Calculated properties

CaMg3Sr2(110) [P4/mmm, tetragonal], t_film = 11.5 Å; HSE06; average DOS within approximately ±0.2 eV of the Fermi level: 0.778 states/eV per atom
HfIr5Ta4 [P4/mmm, tetragonal]; r2SCAN; average DOS within approximately ±0.2 eV of the Fermi level: 0.726 states/eV per atom
MoPtTiV(110) [F-43m, cubic], t_film = 6.5 Å; r2SCAN; average DOS within approximately ±0.2 eV of the Fermi level: 0.964 states/eV per atom
AuPt4Sn(001) [P2_1/m, monoclinic], t_film = 20.8 Å; rMS-RPBEl; average DOS within approximately ±0.2 eV of the Fermi level: 0.716 states/eV per atom
MnAl [Pm-3m], (110) surface, 6.2 Å film; r2SCAN; average DOS within approximately ±0.2 eV of the Fermi level: 0.578 states/eV per atom; spin polarization near the Fermi level: -51.66 %; maximum local spin moment: 3.854 μB
BaGa2LaPd2 [P-3m1, trigonal]; PBEsol; average DOS within approximately ±0.2 eV of the Fermi level: 0.706 states/eV per atom
AgInPtSc(110) [F-43m, cubic], t_film = 4.7 Å; HSE06; average DOS within approximately ±0.2 eV of the Fermi level: 0.521 states/eV per atom
CaCuLaNi(010) [Amm2, orthorhombic], t_film = 3.9 Å; MS0 (remark: doubtful); average DOS within approximately ±0.2 eV of the Fermi level: 0.804 states/eV per atom